formula & system & functional & remark & result \\
\hline
Si vacancy near the SiO$_2$/Si(001) interface (model 3) & depth 3.3 Å in Si (interface 2), site coordinated by 4 Si & HSE06 & one site in one model; a nearby site is lower; a lower state of another sort isn't counted; the defect moves or rebonds away from this site; includes a wider rearrangement of the stack; this method missed its lab check & defect effective U parameter centered on charge state -1 -0.61 eV \\
self-trapped holes (a peroxide at charge +2) in amorphous InGaZnO4 of low density (5.53 g/cm³) & on atoms within a few Å of an O site at the top of the valence band, originally bonded to Ga at 1.83 Å, Zn at 1.90 Å, Zn at 1.91 Å & DD-PBE0 & a learned potential made the glass; not checked against measurements, and a related check on crystals missed; a single hole may be bound too weakly; one site in one model & effective electron–electron correlation energy U -0.42 eV \\
N vacancy near the interface of Si$_3$N$_4$ on polar Al$_{0.25}$Ga$_{0.75}$N surfaces & 1.8 Å inside the a-Si$_3$N$_4$ layer, measured from interface 2 with the N-face (000$\bar{1}$) of Al$_{0.25}$Ga$_{0.75}$N, site bonded to 3 Si atoms & TASK & one site in one model; the same calculation in HSE06 missed its lab check & defect effective U parameter centered on charge state +2 0.89 eV \\
one N atom replacing one O atom in amorphous In-Zn oxide (In:Zn atomic ratio 1:5) & at the oxygen position bound to zinc at 1.90, 1.91 and 1.92 Å and to indium at 2.30 Å before defect formation & HISS & a learned potential made the glass; not checked against measurements, and a related check on crystals missed; a single hole may be bound too weakly; one site in one model; may include the glass's own relaxation & effective electron–electron correlation energy U -0.08 eV \\
N dangling bond (backed by two Si) near the interface of Si$_3$N$_4$ on Si(111) & at a depth of 0.8 Å in amorphous Si$_3$N$_4$ from interface 1 & HISS & one site in one model; a nearby site is lower; a lower state of another sort isn't counted; the same calculation in HSE06 missed its lab check & defect effective U parameter centered on charge state 0 0.91 eV \\
Si vacancy near the interface of SiO2 on 4H-SiC(11-20) & distance to interface 2: 6.8 Å, within 4H-SiC, site coordination: 4 C & r²SCAN & one site in one model; the same calculation in HSE06 missed its lab check & defect effective U parameter centered on charge state -2 0.27 eV; defect effective U parameter centered on charge state -3 0.50 eV \\
As vacancy near the Al$_2$O$_3$/cation-terminated In$_{0.5}$Ga$_{0.5}$As(001) interface & in the In$_{0.5}$Ga$_{0.5}$As slab, 1.9 Å away from its lower cation-terminated (001) boundary with Al$_2$O$_3$ (interface no. 2), bonded neighbours 2 Ga and 2 In & HISS & one site in one model; the defect moves or rebonds away from this site; includes a wider rearrangement of the stack; the same calculation in HSE06 missed its lab check & defect effective U parameter centered on charge state -2 -0.67 eV \\
interstitial O$_2$ in amorphous InGaZnO_x (In:Ga:Zn = 10:1:1) & site next to a void, relaxing at q = 0 to triplet O$_2$ with no O–metal bonds & HSE06 (relaxed in HSE06) & a learned potential made the glass; not checked against measurements, and a related check on crystals missed; one site in one model; includes a lasting rearrangement of the glass & effective electron–electron correlation energy U 0.29 eV \\
STHs (O-O peroxide defect, q = +2) in a-Ga-Zn-O (Ga/Zn = 5/1) & on atoms within a few Å of an O site at the top of the valence band, originally bonded to Ga at 1.90 Å, Ga at 1.90 Å, Zn at 2.07 Å, Ga at 2.29 Å & HSE06 & a learned potential made the glass; not checked against measurements, and a related check on crystals missed; a single hole may be bound too weakly; one site in one model & effective electron–electron correlation energy U -0.73 eV \\
oxygen vacancy near the a-SiO$_2$/a-InGaZnO$_4$ interface & site in the amorphous SiO$_2$ film, 4.1 Å off interface 1, CN = 2 (Si) & TASK & one site in one model; not converged with the cell's size; the same calculation in HSE06 missed its lab check & defect effective U parameter centered on charge state +1 -0.66 eV \\
nitrogen-on-oxygen substitutional defect in amorphous indium-gallium-zinc oxide (In:Ga:Zn molar ratio of 4:1:1) & at the position of a host O atom formerly bound to In (2.08 Å), In (2.12 Å) and In (2.13 Å) & r²SCAN & a learned potential made the glass; not checked against measurements, and a related check on crystals missed; a single hole may be bound too weakly; one site in one model; in a larger cell the conduction band may take its electrons & effective electron–electron correlation energy U 1.11 eV \\
N on O's site in amorphous In2O3 & at an O site originally bonded to In at 2.09 Å, In at 2.14 Å, In at 2.21 Å, In at 2.27 Å & HISS & a learned potential made the glass; not checked against measurements, and a related check on crystals missed; a single hole may be bound too weakly; one site in one model & effective electron–electron correlation energy U -0.72 eV \\
interstitial O in amorphous In-Ga-Zn-O with an In:Ga:Zn atomic ratio of 3:1:1 & site that forms a peroxide in charge state 0, with one O bonded to Ga at 2.08 Å and In at 2.11 Å and the other to In at 2.18, 2.24 and 2.43 Å & r²SCAN & a learned potential made the glass; not checked against measurements, and a related check on crystals missed; a single hole may be bound too weakly; one site in one model; a lower form of another sort isn't counted & effective electron–electron correlation energy U -0.23 eV \\
interstitial H near the interface of amorphous Al2O3 on amorphous InGa3Zn2O8 & 0.6 Å into the amorphous Al2O3 from interface 1, bonded to 1 O at charge +1, bonded to 2 O at charge -1 & HISS & one site in one model; the H stays a proton, with its electrons on the stack's own atoms; the same calculation in HSE06 missed its lab check & defect effective U parameter centered on charge state 0 -3.32 eV \\
peroxide O-O bond arising from self-trapping of holes (net charge +2) in amorphous In-Ga-Zn-O with [In]:[Ga]:[Zn] = 1:1:4 & within a few Å of an O site at E$_V$, original Zn–O bond distances 1.93/1.98/2.00/2.04 Å & HSE06 & a learned potential made the glass; not checked against measurements, and a related check on crystals missed; a single hole may be bound too weakly; one site in one model; a lower form of another sort isn't counted & effective electron–electron correlation energy U -0.79 eV \\
interstitial O in amorphous In-Ga-Zn-O with an In:Ga:Zn atomic ratio of 2:3:1 & at a site where it rests at charge 0 as a peroxide ion, with O bonded to Ga at 1.93 Å, In at 2.18 Å, In at 2.41 Å, and O bonded to Ga at 2.04 Å, Ga at 2.25 Å & HSE06 (relaxed in HSE06) & a learned potential made the glass; not checked against measurements, and a related check on crystals missed; one site in one model & effective electron–electron correlation energy U -0.55 eV \\
Ga vacancy near the interface of Al2O3 on GaN(0001) & 4.2 Å inside GaN from its N-polar (000$\bar{1}$) interface with Al$_2$O$_3$ (interface 2), bonded to 4 N & HSE06 & one site in one model; a broken-symmetry spin state; this method missed its lab check & defect effective U parameter centered on charge state 0 0.71 eV \\
interstitial O in amorphous In-Ga-Zn oxide (In:Ga:Zn = 1:4:1) & at a site where it rests at charge 0 as a peroxide ion, with O bonded to In at 2.17 Å, In at 2.23 Å, and O bonded to Ga at 1.93 Å, Ga at 2.02 Å & HSE06 (relaxed in HSE06) & a learned potential made the glass; not checked against measurements, and a related check on crystals missed; one site in one model & effective electron–electron correlation energy U -0.65 eV \\
O interstitial in amorphous Ga$_2$O$_3$ & peroxo species when q = 0, r(O–Ga) = 1.97, 2.01 Å and, for the partner atom, r(O′–Ga) = 1.88, 2.12 Å & HISS & a learned potential made the glass; not checked against measurements, and a related check on crystals missed; a single hole may be bound too weakly; one site in one model & effective electron–electron correlation energy U -0.90 eV \\
N3≡Ga• dangling bond near the Al$_2$SiO$_5$/GaN(0001) interface & 0.8 Å deep in GaN, interface 1, Ga-face (0001) GaN/Al$_2$SiO$_5$ & TASK & one site in one model; the same calculation in HSE06 failed its lab check on Si and SiC & defect effective U parameter centered on charge state 0 0.87 eV \\
one N atom replacing one O atom in amorphous In-Ga oxide (In:Ga atomic ratio 1:1) & O site, original bond lengths 1.83 Å (Ga), 2.11 Å (In), 2.16 Å (In) & HISS & a learned potential made the glass; not checked against measurements, and a related check on crystals missed; a single hole may be bound too weakly; one site in one model & effective electron–electron correlation energy U 0.33 eV \\
an interstitial O2 molecule in amorphous Ga-Zn oxide (Ga:Zn = 1:1) & at a site beside a void where it rests at charge 0 as a triplet O2 molecule, with O bonded to no metal, and O bonded to no metal & HSE06 (relaxed in HSE06) & a learned potential made the glass; not checked against measurements, and a related check on crystals missed; one site in one model; includes a lasting rearrangement of the glass & effective electron–electron correlation energy U -0.77 eV \\
self-trapped holes (a peroxide at charge +2) in amorphous In-Ga-Zn oxide (In:Ga:Zn = 3:2:1) & on atoms within a few Å of an O site at the top of the valence band, originally bonded to Zn at 1.89 Å, Zn at 1.95 Å, In at 2.00 Å & r²SCAN & a learned potential made the glass; not checked against measurements, and a related check on crystals missed; a single hole may be bound too weakly; one site in one model; a lower form of another sort isn't counted; the holes would rather be in the valence band & effective electron–electron correlation energy U -0.43 eV \\
nitrogen-on-oxygen substitutional defect in amorphous indium-gallium-zinc oxide (In:Ga:Zn molar ratio of 1:3:2) & parent site O, CN = 4: Ga (1.89 Å), Zn (1.99, 1.99, 2.00 Å) & HISS & a learned potential made the glass; not checked against measurements, and a related check on crystals missed; a single hole may be bound too weakly; one site in one model & effective electron–electron correlation energy U -0.45 eV \\
peroxide O-O bond arising from self-trapping of holes (net charge +2) in amorphous In-Ga-Zn-O with [In]:[Ga]:[Zn] = 5:1:6 & on atoms within a few Å of an O site at the VBM, initial bond lengths O–Zn 1.96, 1.98, 2.00 Å and O–In 2.15 Å & r²SCAN & a learned potential made the glass; not checked against measurements, and a related check on crystals missed; a single hole may be bound too weakly; one site in one model; includes a lasting rearrangement of the glass; a lower form of another sort isn't counted; the holes would rather be in the valence band & effective electron–electron correlation energy U -0.76 eV \\
hafnium interstitial near the interface between monoclinic HfO$_2$(001) and amorphous SiO$_2$ & depth of 1.1 Å in amorphous SiO$_2$ from interface 2, 5 O neighbor(s) in charge state +4, 6 O neighbor(s) in charge state -2 & HISS & one site in one model; includes a wider rearrangement of the stack; the defect moves or rebonds away from this site; the same calculation in HSE06 missed its lab check & defect effective U parameter centered on charge state +2 2.21 eV; defect effective U parameter centered on charge state +1 -0.95 eV; defect effective U parameter centered on charge state 0 2.15 eV; defect effective U parameter centered on charge state -1 -0.24 eV \\
an interstitial O2 molecule in amorphous In-Zn oxide (In:Zn = 5:1) & at a site beside a void where it rests at charge 0 as a triplet O2 molecule, with O bonded to In at 2.37 Å, In at 2.44 Å, and O bonded to no metal & HISS & a learned potential made the glass; not checked against measurements, and a related check on crystals missed; one site in one model; includes a lasting rearrangement of the glass & effective electron–electron correlation energy U 0.83 eV \\
O vacancy near the interface of a Hf$_{0.5}$Zr$_{0.5}$O$_2$ and SiO$_2$ bilayer on Si(001), Hf$_{0.5}$Zr$_{0.5}$O$_2$ outermost & 0.4 Å into the amorphous SiO2 from interface 3, the second interface of SiO2 with Hf0.5Zr0.5O2, at a site bonded to 1 Hf + 1 Si + 1 Zr & r²SCAN & one site in one model; not converged with the cell's size; the same calculation in HSE06 missed its lab check & defect effective U parameter centered on charge state +1 -1.91 eV \\